First-principles data

Crystal & Space group & Case & Theory & Remark & Result & measured \\
\hline
trigonal Sn$_2$Pb$_3$MgSe$_6$ & P3m1, #156 & - & DFT (PBEsol) & - & softest optical mode frequency at q = 0 (negative if unstable) 31.41 cm-1 & - \\
rhombohedral Ni$_2$PdGe$_4$ & R$\bar{3}$m, #166 & - & PET-OMat-S (machine-learned potential) & - & isotropic shear modulus μ (Hill approximation) 47.80 GPa; VRH-averaged elastic modulus E 126.9 GPa; elastic constant C$_{11}$ 172.1 GPa; elastic constant C$_{12}$ 111.4 GPa; elastic constant C$_{13}$ 75.84 GPa; elastic constant C$_{33}$ 232.2 GPa & - \\
SrNiSO6 & P312 & +1% biaxial strain in the (0001) plane & PET-OMAD-S (machine-learned potential) & - & strain-induced change in total energy 2.216 meV/atom; average in-plane normal stress (+ tensile, − compressive) 3.090 GPa & - \\
triclinic C$_{12}$H$_{12}$F$_{12}$ & P$\bar{1}$, #2 & - & rVV10 & - & computed smallest valence-to-conduction band gap at the same k-point 6.128 eV & - \\
cinnabar CdTe & P3$_1$21, #152 & - & ωB97X & doubtful & computed smallest valence-to-conduction band gap at the same k-point 5.530 eV & CdTe (zincblende, F-43m): band gap 1.4 eV \\
rhombohedral WCoY$_2$O$_6$ & R$\bar{3}$, #148 & at the lattice parameters of Y$_2$CoCrO$_6$ & WC & - & net magnetic moment μ 0.18 μB per atom & - \\
monoclinic Ni$_3$Ru$_3$Ge$_2$Si$_2$ & Cm, #8 & - & MS-PBEl & - & N(E) within ~0.2 eV of E$_F$ 0.664 states/eV per atom & - \\
orthorhombic IrF$_4$ & Fdd2, #43 & at 2.5 GPa & SCAN+rVV10 & - & highest spin moment of any atom 0.696 μB & - \\
AgCuPdSn & Pmmm & - & DFT (r2SCAN) & - & E$_{form}$ -0.12 eV atom⁻¹ & - \\
MgCu7S5Se3 & P3m1 & - & DFT (PBEsol) & - & E$_{form}$ -0.27 eV atom⁻¹ & - \\
TiWAl10 & P312 & +0.5% biaxial strain in the (0001) plane & MACE-MPA-0 (machine-learned potential) & - & strain-induced change in total energy 0.583 meV/atom; average in-plane normal stress (+ tensile, − compressive) 1.193 GPa & - \\
rhombohedral CuGdF$_6$ & R$\bar{3}$m, #166 & - & PBEsol+DMFT & - & largest long-lived d-shell local moment in the paramagnetic state 1.783 μB; largest instantaneous d-shell magnetic moment 1.833 μB & - \\
monoclinic Al$_7$InAs$_7$P & Cm, #8 & - & DFT (PBEsol) & - & computed band gap 1.23 eV & - \\
orthorhombic PtCa$_2$O$_4$ & Cmmm, #65 & - & BEEF-vdW & - & isotropic shear modulus μ (Hill approximation) 49.96 GPa; VRH-averaged elastic modulus E 126.9 GPa; Voigt-Reuss-Hill Poisson ratio ν$_{VRH}$ 0.271; polycrystalline longitudinal sound velocity 5.442 km s⁻¹; transverse sound velocity v$_t$ of the polycrystalline aggregate 3.053 km s⁻¹ & - \\
AlB2-type MnB2 & P6/mmm & - & DFT (LDA) & not the ground state & N(E) within ~0.2 eV of E$_F$ 0.323 states/eV per atom; ⟨v$_F$⟩ 4.980 10⁵ m/s; spin polarization around the Fermi energy -3.99 %; highest spin moment of any atom 1.585 μB & ordered moment 2.6 μB (for Mn, 77 K) \\
monoclinic ScNaAs$_2$O$_7$ & C2, #5 & biaxial ε$_∥$ = +1%, (001) plane & PET-OMAD-S (machine-learned potential) & - & strain-induced change in total energy 1.054 meV/atom; average in-plane normal stress (+ tensile, − compressive) 1.201 GPa & - \\
Ca4Zn2Al & R-3m & - & MACE-MPA-0 (machine-learned potential) & - & E$_{form}$ -0.17 eV atom⁻¹ & - \\
Mn6ZnSn & Pm & - & DFT (r2SCAN) & - & average volume per atom 15.7 A^3/atom & - \\
Cr3Ni & Pm-3n & -1% biaxial strain in the (001) plane & DFT (PBEsol) & - & reflectance R at λ = 589 nm 71.43 %; refractive index at a wavelength of 589 nm 3.421; Im(ñ) at 589 nm 5.325; refractive index at a wavelength of 193 nm 0.885; Im(ñ) at 193 nm 2.404 & - \\
WFeCo4Al2 & R-3m & - & AM05 & doubtful: it includes the strain energy of another functional's geometry & E$_{form}$ -0.27 eV atom⁻¹ & - \\
monoclinic MnO & Cm, #8 & - & hybrid DFT (HSE06) & - & net magnetic moment μ 0.00 μB per atom & - \\
rhombohedral HfSeH$_2$ & R3m, #160 & - & RPA@r2SCAN & - & E$_{form}$ -0.81 eV atom⁻¹ & - \\
orthorhombic Y$_3$SiN & Cmcm, #63 & - & BLYP & doubtful: it includes the strain energy of another functional's geometry & E$_{form}$ -1.05 eV atom⁻¹ & - \\
monoclinic ReNb$_2$S$_6$ & Cm, #8 & - & r2SCAN+D3(BJ) & - & average volume per atom 18.4 A^3/atom & - \\